DFT results

Task: estimate the r2SCAN with HSE06 band edges result for a N self-interstitial (N_i) in orthorhombic Si2ON2 [No. 36] (at the chemical potential limit most favorable to the defect).
Answer: formation energy for E_F in the middle of the band gap 5.46 eV